Simulation summary

## AgAl8 in No. 164, spin-orbit: if heavy
anisotropic Eliashberg theory in r2SCAN results
anisotropic Eliashberg T_c (r2SCAN, with any spin-orbit correction): 0.0 K

## ScZrN2 in No. 123
anisotropic Eliashberg theory in r2SCAN results
anisotropic Eliashberg T_c (r2SCAN, with any spin-orbit correction): 2.2 K

## SrLa2Ga6 in No. 191
anisotropic Eliashberg theory in r2SCAN results
anisotropic Eliashberg T_c (r2SCAN, with any spin-orbit correction): 2.7 K

## Sr3Ga3Al in No. 44, spin-orbit: if heavy
anisotropic Eliashberg theory in r2SCAN results
anisotropic Eliashberg T_c (r2SCAN, with any spin-orbit correction): 1.5 K